Relaxed structures from a DFT study of interstitial Zn at the Ga core of the 30° Shockley partial in GaP (F-43m)

They can include metastable forms and reference structures, such as a clean host or a free molecule. Learned potentials proposed many of the starting structures, and made any amorphous part.

The defect in the dipole's cell (Ga288P288Zn), relaxed in r2SCAN:
577
Lattice="20.6184 -18.908 0.9328 19.5518 18.908 -0.8187 0 0 15.4207" pbc="T T T"
P 12.014 9.043 -0.345
Ga 27.62 9.822 -0.276
P 16.532 5.892 -0.176
Ga 25.439 6.666 -0.2
P 18.739 9.028 -0.156
P 25.41 9.023 -0.202
Ga 14.259 9.823 -0.224
Ga 20.965 9.811 -0.151
P 14.285 12.188 -0.199
Ga 16.595 3.536 -0.113
Ga 23.285 3.525 -0.096
P 23.221 5.882 -0.147
Ga 18.763 6.67 -0.145
P 20.968 12.17 -0.116
Ga 16.529 12.966 -0.121
Ga 23.188 12.955 -0.143
P 23.212 15.314 -0.07
P 16.594 15.322 -0.037
Ga 18.832 16.13 -0.013
P 12.47 -0.446 0.141
Ga 14.624 0.393 0.051
Ga 25.826 -2.756 0.227
Ga 12.492 -2.813 0.278
P 30.426 -3.444 0.38
Ga 10.315 -6.064 0.452
Ga 30.409 -5.835 0.474
P 10.345 -3.749 0.458
P 8.069 -6.744 0.572
Ga 5.862 -2.793 0.69
Ga 32.702 -2.71 0.84
P 5.908 -0.416 0.825
Ga 3.76 0.42 0.931
P 39.651 -0.411 1.07
Ga 37.439 0.38 1.105
P 4.058 2.769 1.157
Ga 6.326 3.539 1.22
P 32.905 -0.384 1.342
P 6.383 5.902 1.319
Ga 33.185 3.601 1.433
P 33.196 5.951 1.487
Ga 8.637 6.66 1.499
P 9.214 -0.606 1.617
P 10.984 2.694 1.625
P 30.968 2.848 1.618
Ga 28.758 6.723 1.611
P 28.743 9.069 1.631
Ga 10.893 9.859 1.557
Ga 13.211 3.528 1.731
P 13.16 5.889 1.657
P 26.559 5.894 1.719
Ga 15.399 6.674 1.737
P 15.385 9.035 1.716
Ga 24.298 9.807 1.734
P 17.721 2.742 1.838
P 24.404 2.741 1.834
Ga 19.945 3.526 1.846
Ga 26.614 3.532 1.772
P 19.882 5.883 1.79
Ga 22.105 6.666 1.78
P 22.078 9.025 1.772
Ga 17.622 9.815 1.77
P 17.638 12.174 1.806
P 24.294 12.164 1.766
Ga 19.868 12.964 1.823
P 28.91 -0.389 1.885
Ga 24.534 0.383 1.931
P 19.92 15.325 1.905
Ga 22.145 16.126 1.887
P 15.647 -0.404 2.032
P 22.322 -0.409 1.968
Ga 11.304 0.37 1.994
Ga 17.857 0.387 1.988
P 18.004 -16.153 2.12
Ga 20.225 -15.353 2.091
P 20.231 -3.549 2.106
Ga 15.775 -2.763 2.132
Ga 22.455 -2.766 2.107
P 20.294 -12.99 2.166
Ga 15.862 -12.188 2.224
Ga 22.524 -12.203 2.176
P 15.866 -9.831 2.248
P 22.549 -9.84 2.203
Ga 24.784 -9.057 2.245
Ga 18.086 -9.05 2.205
P 18.065 -6.69 2.188
P 24.778 -6.694 2.219
Ga 20.288 -5.908 2.171
P 13.57 -3.566 2.223
P 26.975 -3.539 2.196
Ga 29.209 -2.715 2.238
Ga 13.611 -5.926 2.264
Ga 27.015 -5.902 2.287
Ga 9.189 -2.894 2.309
P 29.279 -9.867 2.39
Ga 11.418 -9.08 2.373
P 11.403 -6.73 2.4
P 31.534 -6.666 2.44
Ga 30.968 0.582 2.44
Ga 6.955 -5.964 2.511
P 6.974 -3.612 2.563
Ga 7.215 0.387 2.632
Ga 33.791 -5.918 2.657
P 33.846 -3.557 2.746
Ga 36.112 -2.782 2.833
P 2.74 -0.413 2.865
Ga 0.543 0.398 2.921
P 36.357 -0.425 3.041
P 7.498 2.707 3.135
Ga 34.175 0.366 3.209
P 34.249 2.757 3.339
Ga 32.097 6.72 3.43
Ga 9.777 3.442 3.478
P 9.773 5.832 3.458
P 29.86 6.005 3.536
P 12.014 9.04 3.51
Ga 29.884 3.679 3.559
Ga 12.011 6.661 3.56
Ga 14.259 9.82 3.634
Ga 27.629 9.832 3.574
P 14.347 2.738 3.701
P 27.723 2.751 3.695
Ga 16.585 3.525 3.746
P 16.526 5.884 3.68
P 23.226 5.886 3.705
Ga 18.759 6.667 3.711
Ga 25.443 6.677 3.651
P 18.74 9.026 3.699
P 25.415 9.035 3.651
Ga 20.968 9.813 3.704
P 14.282 12.186 3.663
P 20.98 12.175 3.738
Ga 16.524 12.964 3.737
Ga 23.204 12.965 3.711
Ga 27.796 0.37 3.82
P 21.071 2.739 3.781
Ga 23.284 3.527 3.755
P 16.581 15.324 3.828
P 23.258 15.33 3.782
Ga 18.819 16.124 3.847
P 18.998 -0.407 3.906
P 25.601 -0.411 3.898
Ga 14.471 0.388 3.93
Ga 21.204 0.382 3.884
P 21.332 -16.142 4.013
Ga 23.569 -15.345 4.025
Ga 19.111 -2.764 4.024
P 12.229 -0.422 4.039
Ga 16.91 -15.357 4.069
P 16.961 -12.99 4.136
P 23.64 -12.984 4.107
Ga 19.183 -12.201 4.102
P 19.198 -9.838 4.129
Ga 21.425 -9.055 4.127
P 21.409 -6.694 4.108
Ga 16.951 -5.911 4.117
Ga 23.64 -5.914 4.131
P 16.898 -3.553 4.056
P 23.585 -3.555 4.057
Ga 12.438 -2.776 4.138
Ga 25.814 -2.762 4.089
Ga 25.882 -12.204 4.17
P 25.915 -9.836 4.187
Ga 14.758 -9.056 4.187
P 14.736 -6.701 4.177
P 28.172 -6.67 4.241
P 30.444 -3.446 4.239
P 12.543 -9.846 4.271
Ga 28.159 -9.049 4.292
Ga 10.259 -5.905 4.316
Ga 30.416 -5.837 4.332
P 10.22 -3.514 4.328
P 8.06 -6.722 4.425
Ga 5.935 -2.794 4.539
P 6.19 -0.426 4.635
Ga 32.738 -2.737 4.677
Ga 3.944 0.392 4.754
P 39.596 -0.415 4.938
Ga 31.006 0.624 4.877
Ga 37.4 0.391 5.009
P 4.089 2.756 5.003
P 33.066 -0.418 5.134
Ga 6.345 3.528 5.061
P 6.393 5.895 5.163
Ga 33.197 3.609 5.289
P 33.208 5.956 5.34
Ga 8.642 6.659 5.348
P 30.99 2.89 5.446
Ga 10.894 9.857 5.411
P 10.941 2.669 5.505
P 13.149 5.872 5.517
Ga 28.748 6.737 5.481
P 28.739 9.08 5.49
Ga 13.191 3.503 5.596
Ga 26.597 3.542 5.608
P 19.884 5.882 5.643
P 26.551 5.903 5.573
Ga 15.392 6.663 5.593
Ga 22.106 6.665 5.632
P 15.383 9.026 5.571
P 22.077 9.022 5.627
Ga 17.621 9.81 5.624
Ga 24.297 9.803 5.59
P 24.289 12.158 5.626
P 29.032 -0.357 5.736
P 17.725 2.742 5.689
P 24.391 2.743 5.689
Ga 19.947 3.525 5.698
P 17.641 12.171 5.658
Ga 19.871 12.963 5.674
Ga 22.153 16.13 5.727
P 15.668 -0.41 5.828
P 22.289 -0.412 5.837
Ga 17.871 0.387 5.808
Ga 24.488 0.384 5.806
P 19.927 15.324 5.752
P 18.002 -16.147 5.986
Ga 20.227 -15.348 5.952
P 20.291 -12.986 6.023
Ga 22.521 -12.196 6.033
P 18.063 -6.69 6.048
Ga 20.286 -5.91 6.03
P 13.573 -3.571 6.044
P 20.225 -3.551 5.966
P 26.99 -3.525 6.048
Ga 15.777 -2.767 5.972
Ga 22.447 -2.768 5.965
Ga 11.174 0.361 6.045
Ga 15.871 -12.185 6.079
P 15.868 -9.828 6.107
P 22.549 -9.834 6.058
Ga 24.786 -9.052 6.103
Ga 18.088 -9.049 6.062
P 24.783 -6.687 6.074
Ga 13.615 -5.929 6.104
Ga 27.022 -5.893 6.141
Ga 29.231 -2.695 6.09
P 29.28 -9.869 6.243
Ga 11.417 -9.08 6.196
P 11.405 -6.732 6.192
P 31.533 -6.671 6.297
Ga 6.949 -5.975 6.378
Ga 9.157 -2.891 6.378
Ga 33.786 -5.918 6.519
P 6.95 -3.628 6.457
P 33.834 -3.556 6.616
Ga 36.097 -2.774 6.7
P 2.77 -0.406 6.656
Ga 0.565 0.398 6.733
Ga 7.084 0.406 6.686
P 36.294 -0.412 6.934
P 7.46 2.735 7.013
P 9.157 -0.599 7.064
Ga 34.094 0.411 7.077
P 34.246 2.778 7.201
Ga 9.754 3.462 7.347
P 9.765 5.844 7.316
Ga 32.089 6.727 7.282
Ga 29.876 3.622 7.376
P 29.864 5.97 7.382
Ga 12.008 6.663 7.416
P 12.015 9.04 7.365
Ga 27.618 9.827 7.432
P 27.701 2.773 7.535
P 16.532 5.891 7.535
Ga 25.435 6.671 7.509
P 25.408 9.027 7.508
Ga 14.261 9.818 7.488
P 14.288 12.182 7.515
Ga 27.838 0.416 7.604
P 14.371 2.738 7.554
P 21.063 2.737 7.639
Ga 16.596 3.535 7.598
Ga 23.278 3.526 7.612
P 23.218 5.884 7.562
Ga 18.764 6.669 7.565
P 18.74 9.027 7.554
Ga 20.967 9.81 7.56
P 20.97 12.169 7.595
Ga 16.53 12.964 7.588
Ga 23.189 12.954 7.567
P 23.213 15.313 7.641
P 25.636 -0.4 7.722
Ga 21.169 0.379 7.748
P 16.594 15.324 7.676
Ga 18.836 16.127 7.699
P 18.957 -0.406 7.77
Ga 14.626 0.393 7.762
P 21.341 -16.144 7.862
Ga 16.912 -15.351 7.936
Ga 23.579 -15.348 7.869
P 23.589 -3.55 7.909
P 16.881 -3.549 7.914
Ga 19.097 -2.763 7.88
Ga 25.818 -2.753 7.935
P 12.471 -0.446 7.851
P 16.962 -12.987 7.995
P 23.643 -12.987 7.954
Ga 19.184 -12.2 7.961
Ga 25.886 -12.214 8.019
P 19.2 -9.838 7.985
P 25.915 -9.844 8.04
Ga 14.747 -9.053 8.043
Ga 21.427 -9.054 7.984
P 14.721 -6.694 8.034
P 21.412 -6.693 7.963
Ga 16.94 -5.908 7.974
Ga 23.643 -5.91 7.985
Ga 12.492 -2.812 7.989
P 12.525 -9.825 8.125
Ga 28.157 -9.056 8.146
P 28.167 -6.676 8.096
P 30.428 -3.46 8.095
Ga 10.314 -6.062 8.162
Ga 30.409 -5.846 8.189
P 10.345 -3.747 8.168
P 8.068 -6.74 8.281
Ga 5.864 -2.794 8.4
Ga 32.7 -2.717 8.536
P 5.911 -0.416 8.535
Ga 3.764 0.42 8.642
P 39.649 -0.413 8.78
Ga 37.443 0.387 8.848
P 32.89 -0.372 8.94
P 4.059 2.769 8.87
Ga 6.327 3.539 8.931
P 6.383 5.901 9.03
Ga 33.174 3.599 9.156
P 33.199 5.949 9.189
Ga 8.637 6.658 9.21
P 9.216 -0.606 9.328
P 10.984 2.694 9.335
P 30.95 2.902 9.287
Ga 28.75 6.737 9.319
P 28.739 9.08 9.342
Ga 10.893 9.854 9.268
Ga 13.212 3.527 9.442
P 13.16 5.889 9.368
P 26.553 5.902 9.428
Ga 15.399 6.674 9.449
P 15.385 9.035 9.429
Ga 24.299 9.807 9.446
P 28.87 -0.405 9.549
P 17.721 2.742 9.55
P 24.395 2.743 9.543
Ga 26.601 3.541 9.474
P 19.882 5.883 9.501
Ga 22.106 6.666 9.492
P 22.078 9.024 9.484
Ga 17.622 9.814 9.48
P 17.639 12.174 9.516
P 24.294 12.164 9.477
Ga 19.868 12.964 9.534
Ga 24.511 0.385 9.637
Ga 19.945 3.525 9.558
P 19.921 15.324 9.617
Ga 22.146 16.125 9.597
P 15.647 -0.404 9.743
P 22.305 -0.411 9.678
Ga 11.305 0.371 9.705
Ga 17.858 0.387 9.7
P 18.012 -16.15 9.841
Ga 20.234 -15.352 9.806
P 20.228 -3.551 9.816
Ga 15.776 -2.763 9.843
Ga 22.45 -2.767 9.816
Ga 30.929 0.628 9.8
P 20.294 -12.99 9.879
Ga 15.864 -12.189 9.937
Ga 22.525 -12.204 9.888
P 22.547 -9.841 9.914
Ga 18.086 -9.051 9.915
P 18.064 -6.692 9.898
P 24.774 -6.696 9.928
Ga 20.287 -5.909 9.882
P 13.571 -3.565 9.933
P 26.966 -3.543 9.902
Ga 29.199 -2.724 9.939
P 15.866 -9.832 9.957
Ga 24.783 -9.059 9.956
Ga 13.611 -5.925 9.975
Ga 27.011 -5.905 9.996
Ga 9.19 -2.894 10.02
P 29.278 -9.869 10.101
Ga 11.417 -9.076 10.083
P 11.403 -6.727 10.111
P 31.534 -6.675 10.151
Ga 6.956 -5.965 10.223
P 6.975 -3.613 10.275
Ga 7.216 0.387 10.343
Ga 33.787 -5.917 10.364
P 33.838 -3.557 10.449
Ga 36.104 -2.781 10.544
P 2.741 -0.414 10.574
Ga 0.544 0.397 10.634
P 36.33 -0.423 10.753
P 7.498 2.706 10.846
Ga 34.127 0.347 10.867
P 34.239 2.743 11.047
Ga 32.097 6.719 11.136
Ga 9.777 3.442 11.188
Ga 29.875 3.696 11.222
P 9.773 5.832 11.169
P 29.855 6.018 11.241
P 12.014 9.04 11.222
Ga 12.011 6.661 11.271
Ga 14.257 9.826 11.344
Ga 27.63 9.833 11.289
P 14.348 2.738 11.412
P 27.718 2.756 11.389
P 16.526 5.885 11.391
P 23.227 5.886 11.417
Ga 18.76 6.667 11.422
Ga 25.443 6.678 11.364
P 18.74 9.027 11.409
P 25.415 9.035 11.364
Ga 20.968 9.814 11.415
P 14.278 12.192 11.374
P 20.98 12.175 11.45
Ga 16.522 12.965 11.444
Ga 23.204 12.965 11.422
Ga 27.775 0.374 11.477
P 21.072 2.739 11.494
Ga 16.586 3.525 11.458
Ga 23.285 3.527 11.468
P 16.577 15.321 11.536
P 23.257 15.33 11.494
P 18.999 -0.407 11.62
P 25.587 -0.412 11.596
Ga 14.472 0.388 11.641
Ga 21.204 0.382 11.6
Ga 18.813 16.127 11.555
P 21.332 -16.143 11.729
Ga 23.568 -15.346 11.737
Ga 19.111 -2.764 11.735
Ga 16.899 -15.363 11.788
P 16.957 -12.994 11.848
P 23.639 -12.985 11.819
Ga 19.179 -12.204 11.815
P 19.196 -9.84 11.84
Ga 21.423 -9.056 11.838
P 21.407 -6.695 11.818
Ga 16.951 -5.912 11.827
Ga 23.639 -5.915 11.841
P 16.899 -3.553 11.767
P 23.582 -3.556 11.767
Ga 12.439 -2.775 11.848
Ga 25.81 -2.762 11.795
P 12.229 -0.421 11.75
Ga 25.881 -12.205 11.881
P 25.913 -9.838 11.897
Ga 14.758 -9.056 11.897
P 14.736 -6.701 11.886
P 28.168 -6.674 11.95
P 30.434 -3.458 11.936
P 12.544 -9.847 11.977
Ga 28.157 -9.052 12.002
Ga 10.259 -5.905 12.027
Ga 30.409 -5.843 12.039
P 10.221 -3.514 12.039
P 8.06 -6.722 12.139
Ga 5.935 -2.794 12.25
Ga 31.001 0.607 12.238
P 6.19 -0.427 12.345
Ga 32.719 -2.72 12.37
Ga 3.942 0.392 12.465
P 39.588 -0.413 12.64
Ga 37.382 0.382 12.733
P 4.089 2.755 12.715
P 33.03 -0.421 12.81
Ga 6.345 3.528 12.772
P 6.393 5.895 12.874
Ga 33.192 3.598 13.01
P 33.201 5.949 13.042
P 30.976 2.858 13.1
Ga 8.642 6.66 13.058
Ga 10.893 9.861 13.122
P 10.941 2.669 13.215
P 13.148 5.872 13.228
Ga 28.753 6.73 13.195
P 28.741 9.074 13.204
Ga 13.191 3.504 13.307
Ga 26.606 3.537 13.314
P 26.555 5.898 13.285
Ga 15.391 6.665 13.303
Ga 22.107 6.665 13.345
P 15.382 9.029 13.281
P 22.077 9.022 13.338
Ga 17.62 9.812 13.334
Ga 24.297 9.803 13.302
P 24.288 12.158 13.338
P 29.041 -0.347 13.372
P 17.726 2.742 13.401
P 24.399 2.742 13.401
Ga 19.949 3.525 13.411
P 19.884 5.883 13.355
P 17.638 12.173 13.368
Ga 19.868 12.965 13.384
Ga 22.149 16.132 13.437
P 15.668 -0.41 13.54
Ga 17.872 0.387 13.521
Ga 24.505 0.383 13.521
P 19.924 15.326 13.46
P 22.301 -0.411 13.551
P 17.989 -16.15 13.704
Ga 20.212 -15.35 13.664
P 20.289 -12.987 13.735
Ga 22.518 -12.196 13.744
Ga 20.287 -5.909 13.741
P 20.228 -3.55 13.678
Ga 15.778 -2.767 13.682
Ga 22.45 -2.768 13.677
Ga 15.864 -12.188 13.791
P 15.866 -9.83 13.817
P 22.548 -9.834 13.769
Ga 24.785 -9.052 13.813
Ga 18.086 -9.05 13.773
P 18.063 -6.69 13.759
P 24.783 -6.686 13.783
Ga 13.615 -5.93 13.814
P 13.574 -3.571 13.755
P 26.99 -3.522 13.755
Ga 29.228 -2.688 13.778
Ga 11.173 0.361 13.755
Ga 11.419 -9.083 13.906
P 11.406 -6.734 13.902
Ga 27.022 -5.891 13.85
P 29.28 -9.868 13.954
P 31.532 -6.666 14.006
Ga 6.949 -5.976 14.091
Ga 9.156 -2.891 14.088
Ga 33.782 -5.897 14.228
P 6.949 -3.629 14.169
P 33.828 -3.535 14.321
Ga 36.101 -2.759 14.408
P 2.766 -0.405 14.364
Ga 0.559 0.395 14.439
Ga 7.083 0.406 14.397
P 36.285 -0.419 14.635
P 7.461 2.735 14.723
P 9.156 -0.6 14.774
Zn 34.116 0.407 14.789
P 34.225 2.767 14.917
Ga 31.238 0.721 15.045
P 9.764 5.845 15.027
Ga 32.099 6.725 14.991
Ga 9.754 3.462 15.057
Ga 29.888 3.605 15.094
P 29.878 5.956 15.094
Ga 12.008 6.666 15.126
P 27.712 2.765 15.246
Ga 27.881 0.411 15.313
P 14.371 2.738 15.265
P 25.669 -0.401 15.436
P 21.068 2.737 15.351
P 18.963 -0.405 15.481
Ga 21.178 0.379 15.461
P 21.337 -16.145 15.571
Ga 16.875 -15.348 15.647
Ga 23.575 -15.349 15.579
P 16.882 -3.548 15.624
P 23.595 -3.548 15.621
Ga 19.099 -2.762 15.591
P 16.961 -12.983 15.705
P 23.642 -12.987 15.664
Ga 19.18 -12.198 15.671
Ga 25.886 -12.213 15.729
P 19.201 -9.836 15.696
Ga 21.428 -9.052 15.694
P 14.722 -6.694 15.745
P 21.415 -6.691 15.673
Ga 16.941 -5.908 15.684
Ga 23.646 -5.909 15.696
P 12.527 -9.827 15.835
P 25.915 -9.843 15.75
Ga 14.748 -9.053 15.753
P 28.168 -6.672 15.806
Ga 28.158 -9.052 15.855
